Calculated properties

* Co (No. 225), pair of substitutional titanium (replacing cobalt) and interstitial nitrogen atoms, supercell, N_sites = 108: DFT-r2SCAN pair separation r(Ti–N) for the most stable structure identified 1.93 Å
* intermediate of the gas-phase protolysis Ti(N(CH3)2)3Cp + HI → Ti(N(CH3)2)2CpI + HN(CH3)2, on the singlet surface, old Ti-N bond retained and new H-N bond formed, other reacting bonds absent: ωB97X-D3(BJ) length of the Ti–N bond that is cleaved in the reaction 2.14 Å, Ti-N Mayer bond order (bond broken by the reaction) 0.57, length of the H–I bond that is cleaved in the reaction 2.32 Å, H-I Mayer bond order (bond broken by the reaction) 0.40, titanium–iodine distance for the bond that the reaction forms 4.45 Å, Mayer bond order (MBO) of the Ti–I bond created during the reaction 0.08
* the third transition state in the aqueous cleavage of the Ti-N bond of TiF3-NH2 (a cluster model of the oxidised surface of a nitride of Ti) by H2O2 (keeping its O-O bond), 3 further explicit waters, etchant at 1 mol/L, a path on which the metal first binds the new group; at this point: Ti-N breaks and H transfer: B3LYP-D4/C-PCM Ti(central)–N(leaving) bond length 3.010 Å, magnitude of the imaginary vibrational frequency 129 cm^-1
* Ti(OOH)(OH)2–NHTi(OH)3 in aqueous solution, reactant state, dash marks the bond to be attacked: B3LYP-D4/C-PCM Ti(central)–N(leaving) bond length 2.068 Å